Computed values

Task: estimate the RPBE result for Mn on Co's site at the prismatic ⟨a⟩ edge dislocation in Co [P63/mmc] (Burgers vector 1/3⟨11-20⟩, line along [0001], glide plane (1-100), one defect per 8.2 Å of line) (remark: the guest's moment changes sign between sites or methods).
Answer: Hirshfeld moment on the Mn atom in the bulk crystal 2.98 μB

Q: What does RPBE give for manganese replacing iron at the pure screw (1/2)⟨111⟩ dislocation in cubic Fe [Im-3m] (1/2⟨111⟩ dislocation, line along ⟨111⟩, one defect every 7.4 Å along the dislocation) (remark: the guest's moment changes sign between sites or methods; functionals differ widely in iron)?
A: The Hirshfeld magnetic moment of Mn at the dislocation core is 2.87 μB.